Simulation summary

With DFT-HSE06, we obtain for C6H5BKN3 (P-1) a calculated band gap E_g of 5.8 eV. Calculations on Sc2ZrGaO (P4/mmm) with DFT-r2SCAN yield a calculated band gap E_g of 0.0 eV. Calculations on Ho2CuGe4O12 (P-1) with DFT-HSE06 (remark: 4f levels left out) yield a calculated band gap E_g of 4.3 eV. Calculations on Ba3U2NpO9 (C2/m) with DFT-HSE06 yield a calculated band gap E_g of 2.2 eV. With DFT-HSE06, we obtain for AcFeN3 (C2/m) a calculated band gap E_g of 2.0 eV. Calculations on V4W5 (C2/m) with DFT-r2SCAN yield a calculated band gap E_g of 0.0 eV. Calculations on Ag2ZnSiO4 (I-4) with DFT-HSE06 yield a calculated band gap E_g of 2.1 eV. With DFT-HSE06, we obtain for Sm2O2(CO3) (Cmcm) (remark: 4f levels left out) a calculated band gap E_g of 5.7 eV. With r²SCAN+rVV10, we obtain for InAlSeS2 (Cmc21) a calculated band gap E_g of 2.1 eV. With DFT-HSE06, we obtain for Li2FeV(PO4)2(OH)2 (P-1) a calculated band gap E_g of 2.6 eV. With DFT-HSE06, we obtain for Cs2Sr3Cl8 (C2/m) a calculated band gap E_g of 6.5 eV. With r²SCAN+rVV10, we obtain for Cs2AmO2Cl4 (C2/m) a calculated band gap E_g of 1.1 eV.